Calculated properties

We ran HSE06 hybrid DFT on H-decorated O vacancy near the interface of amorphous HfO2 on amorphous SiO2 (interface model 2) (distance from interface 1 into the amorphous HfO2: 1.0 Å) (remark: one site in one model; a lower structure may be missing; the passivant doesn't stay bonded at the defect; a nearby site is lower; a lower state of another sort isn't counted; its depth differs with its charge; not checked against measurements) and found that its passivation reaction energy (negative if exothermic) exchanging atoms with H2 molecules (Fermi level at mid-gap of amorphous HfO2) is -0.57 eV. When C on Si's site with added H near the interface of nitrided SiO2 on the polar faces of 4H-SiC (nitrided SiO2/4H-SiC interface 1 (Si face, (0001)), 3.2 Å into the 4H-SiC) is calculated with HISS (remark: one site in one model; the passivant doesn't stay bonded at the defect; not checked against measurements), the passivation reaction energy (negative if exothermic) exchanging atoms with H2 molecules (Fermi level at mid-gap of 4H-SiC) is -0.63 eV. We ran HSE06+D3(BJ) on a complex of one oxygen vacancy and 2 hydrogen atoms near the interface of amorphous Al2O3 on single-layer MoS2 (distance from interface 1 into the amorphous Al2O3: 1.5 Å) (remark: one site in one model; includes a wider rearrangement of the stack; a lower structure may be missing; the passivant doesn't stay bonded at the defect; an unsure charge correction; not checked against measurements) and found that its passivation reaction energy (negative if exothermic) exchanging atoms with H2 molecules (Fermi level at mid-gap of monolayer MoS2) is -1.41 eV. When the B_Si–H complex near the Si(001)/HfO2 interface (interface 1 (HfO2 on the upper Si(001) face), 3.1 Å into the Si) is calculated with HSE06 hybrid DFT (remark: one site in one model; the passivant doesn't stay bonded at the defect; its depth differs with its charge; not checked against measurements), the passivation reaction energy (negative if exothermic) exchanging atoms with H2 molecules (Fermi level at mid-gap of Si) is 0.10 eV. When a V_O–H complex near the interface of Al2O3 with As-terminated In0.5Ga0.5As(001) (2.8 Å deep in a-Al2O3 from interface 1 (top As-terminated (001) surface of In0.5Ga0.5As)) is calculated with r2SCAN meta-GGA (remark: one site in one model; not checked against measurements), the passivation reaction energy (negative if exothermic) exchanging atoms with H2 molecules (Fermi level at mid-gap of In0.5Ga0.5As) is -0.34 eV. When N on O's site with added H near the interface of amorphous SiO2 on amorphous InGaZnO4 (model 2) (6.4 Å into the amorphous InGaZnO4 from interface 1) is calculated with r2SCAN meta-GGA (remark: one site in one model; its depth differs with its charge; not checked against measurements), the passivation reaction energy (negative if exothermic) exchanging atoms with H2 molecules (Fermi level at mid-gap of amorphous InGaZnO4) is -1.68 eV.